Computed values

According to DFT (r2SCAN), the Li–N complex (LiZn–NSe) in zinc-blende ZnSe (C3v-symmetric defect, net charge -1) (remark: the cell may be too small) has an average N–Zn bond length (3 bonds of the defect N, 64-site supercell, single k-point) of 1.975 Å, a Li–N bond length at the defect (64-site supercell, single k-point) of 2.470 Å and a total spin magnetic moment of 1 Bohr magnetons. At the HSE06 at r²SCAN's lattice level, the N–vacancy complex (NO–VZn) in wurtzite zinc(II) oxide (q = -2, point group Cs) shows an average distance between the defect N atom and 3 neighboring Zn atoms of 1.909 Å.